Computed values

cubic AlP, Ag_Al, in the growth that favours it most, with chemical potentials relative to the elements of 0 eV for Ag and -1.42 eV for Al; r²SCAN with HSE06 band edges (remark: not checked against measurements); defect formation energy ΔHD,q (q = +1, EF = EV): 1.84 eV; defect formation energy ΔHD,q (q = 0, EF = EV): 2.20 eV; defect formation energy ΔHD,q (q = -2, EF = EV): 4.76 eV
Si3N4 on (001) silicon, Si atom (bonded to 3 Si at 2.33 to 2.38 Å; 2.3 Å from the defect's centre; 2.6 Å into the Si from the interface) at interstitial H (charge -1; 1.0 Å into the Si from the interface) in a stack; r²SCAN ΔSCF on HSE06 geometries (remark: atoms' shifts narrowly missed their lab check; one small model of the interface; the frozen core made Si's shifts 12% too large in test molecules); ΔEB(Si 2p) referenced to the mean EB inside the Si without the defect: -1.22 eV
third transition state in the aqueous oxidation of the Ge-Si bond of GeH(OH)2-SiH3 (a cluster model of SiGe) by H2O2 with HF, 3 further explicit waters, etchant at 1 mol/L, its parts already together, multistep oxidation; at this point: 2 H transfers; B3LYP-D4/C-PCM; Ge–Si distance to the leaving group: 5.917 Å; absolute value of the imaginary frequency: 535 cm^-1
wurtzite AlN (#186), (Li_Al–Li_Al) defect complex, charge -1, spin 1/2, about C1 symmetry, nucleus: N with 4 Al at 1.88 to 1.90 Å, 3.48 Å from the atom with the most spin; r²SCAN on HSE06 geometries (remark: the ground state is unsure); CQ(¹⁴N): 0.19 MHz; atomic spin population (Voronoi partitioning): 0.025 electrons
diffusion of the pair of substitutional Al and a vacancy on Si sites along the (131) twin boundary in C54 TiSi2, with a the shortest axis and c the longest; GGA-PBEsol (remark: not checked against measurements); segregation energy relative to the same defect in bulk TiSi2 (negative = favourable): -1.45 eV
amorphous 1:4:1 indium-gallium-zinc oxide, O atom (neighbours Ga at 1.86 Å (which has 4 O), Ga at 1.89 Å (3 O), Zn at 1.98 Å (4 O); 3.09 Å from the defect) at an O vacancy holding one H (charge 0; as H on metal; the missing O was bonded to 3 Ga; nearest metals Ga at 1.8 Å, Ga at 2.1 Å, Ga at 2.3 Å, Zn at 2.8 Å and Ga at 3.1 Å); HSE06 on r²SCAN geometries (remark: not checked against measurements; a learned potential made the glass; this form is never the stable one in HSE06); ¹⁷O Fermi contact term: -99.0 MHz; principal ¹⁷O hyperfine coupling constant of smallest magnitude: -89.0 MHz; ¹⁷O hyperfine tensor eigenvalue of second-largest magnitude: -90.0 MHz; ¹⁷O hyperfine coupling Azz (largest-magnitude principal value): -117 MHz
MoC (P-6m2), Ga migration by the vacancy mechanism, on Mo's site, paired with a vacancy of Mo; RPBE on r²SCAN geometries (remark: the same calculation in r2SCAN missed its lab check); extrinsic diffusion activation energy (fixed vacancy concentration): 2.15 eV
hydroxylated α-Al2O3(0001), with 15.3 bridging OH per nm², band of the umbrella of CH3 bonded to Si (3 modes per cell) at the reacting site before the step O-SiMe3* + TiCl4 → O-TiCl3* + SiMe3Cl (earlier: SiMe3(NMe2) binds at O-H and loses NMe2 as HNMe2), 1.4 nm² cell; GGA-PBEsol (remark: such values missed their lab check in r2SCAN+rVV10); intensity-weighted band centre (harmonic): 1187 cm^-1
non-crystalline In-Ga oxide of metal composition In:Ga = 3:1, O atom (bonded to 3 In and 1 Ga; 3.12 Å from the defect) at interstitial H (charge +1; as a hydroxyl; nearest metals Ga at 2.2 Å, In at 2.6 Å, In at 3.0 Å, Ga at 3.1 Å and In at 3.2 Å); r²SCAN (remark: such values missed their lab check; a learned potential made the glass); ¹⁷O quadrupolar coupling constant C_Q: -2.00 MHz; η (EFG): 0.74
HfO2 on InGaZn4O7 (both amorphous), Zn atom (bonded to 1 H at 1.84 Å and 4 O at 2.01 to 2.18 Å; bonded to the added H; 0.2 Å into the amorphous InGaZn4O7 from the interface) at an O vacancy with added 2 H (charge +2; 1.4 Å into the amorphous InGaZn4O7 from the interface) in a stack; HSE (remark: one small model of the interface; includes a wider rearrangement of the stack; atoms move off their sites); Zn IAO charge (ground state): 1.53 e
4H-SiC (P63mc), Be on Si's site next to Ga on Si's site, in its lowest form at each charge; HSEsol (remark: the pair may not be bound; not checked against measurements); lowest eigenvalue of the elastic dipole tensor in charge state -2, with the Fermi level at the VBM (positive for lattice expansion): -2.5 eV; elastic dipole tensor, middle principal component, q = -2, EF at VBM, positive if the defect expands the lattice: 5.5 eV; largest elastic dipole eigenvalue at charge -2, Fermi energy at the valence-band maximum (positive if the lattice expands): 13.7 eV
initially bare GaAs(110), after adsorbing 3.0 Br per nm², 1.35 nm² cell; HSE06//r²SCAN+rVV10 (remark: a rebuilt layer, which a real surface needn't reach; r2SCAN+rVV10 missed its lab check on level shifts); energy of the highest occupied electronic state in the slab's upper half, with the vacuum level at zero: -6.15 eV; LUMO level of the upper half of the slab relative to vacuum: -4.35 eV
cubic In2O3, (H_i–N_O) defect complex, net spin 1 μB at charge +1 and 0 μB at charge 0, in a metastable form at charge 0; HSE (remark: one charge is never the lowest (negative U)); (+1/0) level relative to the valence band maximum: 1.53 eV; (+1/0) level's depth below the conduction band minimum: 1.07 eV
Y interface diffusion at the Rh(111) ∥ α-Al2O3(0001) CSL interface (Al-terminated), matched at 3:1 surface cells, rotated by 30°, Al2O3 strained by -2.2% and -2.2%; r²SCAN (remark: this method missed its lab check; an idealized interface; the cell's two interfaces act on each other across the thin layer); Q = E_f + Em along [-101] (E_f = 0 if no defect must form): 2.27 eV; Q = E_f + Em along [1-21] (E_f = 0 if no defect must form): 2.27 eV; minimum activation energy over directions, referenced to bulk diffusion: -0.86 eV; activation energy of the triple product sδD_gb minus that of bulk diffusion (easiest direction): -2.95 eV
gaseous InF3(CO), name: carbonyltrifluoroindium; binary-encounter-Bethe (BEB) theory on G0W0 levels//ωB97X-D3(BJ) (remark: not checked against measurements); total ionization cross section at an incident electron energy of 200 eV: 9.35 Å²; total ionization cross section at an incident electron energy of 500 eV: 6.24 Å²; total ionization cross section at an incident electron energy of 1000 eV: 3.99 Å²
monoclinic HfO2 (#14), (Ta_Hf–La_Hf) defect complex, in its lowest form at each charge; r²SCAN (remark: its two charges lie on unlike sites or axes; not checked against measurements); (+1/0) level relative to the valence band maximum: 0.02 eV; pressure coefficient of the (+1/0) transition level relative to the valence band maximum: 0 meV/GPa; pressure coefficient of the energy separation from the (+1/0) level up to the CBM: 6 meV/GPa